DFT results

formula, space group, system, theory, remark, result
CaScS2, P63/mmc, -, mBEEF, -, volume 20.6 Å³ per atom
Al1 Ni1 Sc2, P4/mmm, -, vdW-DF2, -, lowest ω_opt(Γ) (< 0 if imaginary) 117.7 cm⁻¹
Si1 W1, P213, -, PBEsol, -, formation energy -0.27 eV atom⁻¹
BeZnTe2, P3m1, -, optPBE-vdW, -, calculated band-gap energy 1.73 eV
Ni5 V1, F-43m, at the lattice parameters of ZrNi5, HSE06, -, density of states within about 0.2 eV of the Fermi energy 0.569 states/eV per atom
MgPb4Se3S2, Immm, -, r2SCAN, -, hole effective mass (harmonic mean over directions) 0.193 m_e; highest zone-center phonon frequency of the computed cell 217.7 cm⁻¹
CrMn2Ga, Fm-3m, -, SOGGA, doubtful; without LO-TO splitting, top zone-centre optical mode 290 cm⁻¹
B2 Ni1 Pt1, Pmn21, -, PBEsol, -, lowest ω_opt(Γ) (< 0 if imaginary) 98.53 cm⁻¹; EPC constant λ 0.458; electron mean free path at room temperature 4.755 nm